r²SCAN predicts that the interface between crystalline Re₃Zr and a-HfO₂ (remark: a learned potential made the glass) has a separated-electrode WF of 3.739 eV and a rigid work of separation of 3.655 J m⁻². r²SCAN predicts that the interface between Ru₃Ta and a-HfSiO₄ (remark: a learned potential made the glass) has a separated-electrode WF of 4.326 eV and a rigid work of separation of 1.327 J m⁻². r²SCAN predicts that AuPt on amorphous HfSiO4 (remark: a learned potential made the glass) has a separated-electrode WF of 5.233 eV and a rigid work of separation of 0.457 J m⁻². r²SCAN gives the interface between Mn₃Fe and a-HfO₂ (remark: a learned potential made the glass) a separated-electrode WF of 4.313 eV and a rigid work of separation of 2.898 J m⁻².